HSE06 ΔSCF on r²SCAN+rVV10 geometries run on fluorinated monoclinic HfO2(-111), with 18.3 F per nm², surface Hf atom (bonded to 4 O and 4 F; 2.4 Å below the adsorbate-free surface's top heavy atom; one of 3 alike) beside intact adsorbed Ta(NMe2)5, coverage 0.76 per nm² (remark: its lab check passed, but had no case like this; the surface is metastable, as it has a lower form; a bond of the surface opens; less sure, as electrons probably drifted into a level that the hole pulls down; less sure for a transition metal in a compound) finished: Hf 4f7/2 binding energy shift relative to the substrate peak = 0.80 eV